Task: estimate the r2SCAN+rVV10 result for substitutional Mn on the Ga site (MnGa) (next to 3 N and 1 P) in Ga3 N2 P1 (R3) (on 1 of 24 sublattice sites).
Answer: total magnetic moment per cell 4 μ_B and maximum local spin moment 3.715 μ_B

Q: What does r²SCAN give for Ge1 Mg4 O8 Sn1 (F-43m)?
A: The bulk modulus B_0 is 167 GPa.

Q: What does r2SCAN+D3(BJ) give for Mo1 Re1 S4 (Pc)?
A: The density of states within about 0.4 eV of the Fermi energy is 0.464 states/eV per atom.

Q: What does HSE06 give for As2 Ca1(0 1 0) surface (Pnma) (slab thickness = 7.6 Å)?
A: The conduction band minimum below the vacuum level is 2.84 eV.

Task: estimate the HSE06 result for substitutional Zn on the Ag site (ZnAg) in Ag2 Al8 Cu3 (Cmmm) (on 1 of 4 sublattice sites).
Answer: substitutional energy 0.32 eV

Task: estimate the PBEsol result for BaSr2Zn (P4/mmm).
Answer: cell volume per atom 40.8 Å^3/atom

Task: estimate the PBEsol result for substitutional Zn on the In site (ZnIn) (16-fold site) in Cu7 In6 (R-3m) (on 1 of 24 sublattice sites).
Answer: density of states within about 0.4 eV of the Fermi energy 0.332 states/eV per atom

Task: estimate the PBEsol+DMFT result for the (001) surface of Ca2MnN3 (P-1) (11.5 Å film).
Answer: largest long-lived d-shell local moment in the paramagnetic state 0.957 μ_B and largest instantaneous d-shell magnetic moment 2.002 μ_B

Q: What does HISS give for a neutral Zn vacancy (site 1 of 2) in Mg3Zn3S5Se (Cm) (36-atom cell)?
A: The calculated width of the largest electronic gap close to E_F is 2.770 eV and the calculated occupied-unoccupied gap is 2.770 eV.

Q: What does HSE06+D3 give for a sheet of rhenium ditelluride (ReTe2) (P-1) (2 monolayers)?
A: The conduction band minimum below the vacuum level is 3.64 eV.

As measured, ZnSe (F-43m) has a refractive index of 2.61 (at 600 nm, CVD material).
Task: estimate the PBEsol result for zinc monoselenide (ZnSe) (C222).
Answer: strong-absorption onset (α = 10 μm⁻¹) 2.762 eV, power reflection coefficient at 589 nm 32.27 %, RI at 589 nm 3.614, Im(ñ) at 589 nm 0.230, RI at 193 nm 1.565 and Im(ñ) at 193 nm 2.248

When LaMnO3 (orthorhombic, Pnma) is measured, the ordered moment is 3.7 μB (for Mn, 4.2 K).
Task: estimate the HSE06 result for lanthanum manganese oxide (LaMnO3) (R-3c).
Answer: maximum local spin moment 3.676 μ_B

Q: What does OFR2 give for substitutional Ag on the Mo site (AgMo) in Mo1 Ta2 W1 (F-43m) (on 1 of 8 sublattice sites)?
A: The density of states within about 0.4 eV of the Fermi energy is 0.729 states/eV per atom.

Q: What does mBEEF give for Br3 Cs1 Pd1 (C2/m) (remark: doubtful: it includes the strain energy of another functional's geometry)?
A: The formation energy is -1.20 eV/atom.

Task: estimate the r²SCAN result for Be1 S2 Zn1(0 1 0) surface (Pmc21) (slab thickness = 18.8 Å).
Answer: conduction band minimum below the vacuum level 2.62 eV

Q: What does PET-MAD-S 1.6 (machine-learned potential) give for the neutral Rh vacancy (VRh) (site 3 of 4) in Rh9 Ti2 Zn1 (P4/mmm) (48-atom cell, chemical potentials of the pure elements)?
A: The ΔE_f is 2.20 eV.